First-principles data

ordered In₂.₅Ga₀.₅Sn [#55] by r2SCAN -> ρλ figure of merit along the worst transport axis 11.8 ×10⁻¹⁶ Ω m²
B1 Na3 O7 P1 V1 [#11] by r2SCAN+U -> ΔHf -2.50 eV atom⁻¹
h-YMnO₃ [#185] by r2SCAN+U -> electron mass m* in the basal (ab) plane 0.68 m_e, c-axis electron effective mass 11 m_e
Al2 Au1 Ni2 [#127] by r2SCAN -> unscreened Drude plasma frequency ħω_p 5.16 eV, minimum principal-axis bare plasma energy ħω_p,min 4.98 eV, first (lowest) plasmon energy 17.14 eV, total solar absorptance of an opaque surface 42 %, T_lum (film thickness 10 nm) 19 %, energy width ΔE of the hyperbolic window 0.00 eV